First-principles data

We ran PBE+D3(BJ) on Sn5S3Se7 (Cm) and found that its lattice parameter a is 23.03 angstrom, its length of lattice vector b is 3.793 angstrom, its cell length c is 8.855 angstrom, its volumetric mass density is 5.560 g cm⁻³, its average nearest-neighbor distance is 2.657 angstrom and its lattice parameter β (conventional cell) is 106.4 degrees.